Calculated properties

According to PBEsol, KRhSe2 in R3m has a calculated Eg of 0.70 eV.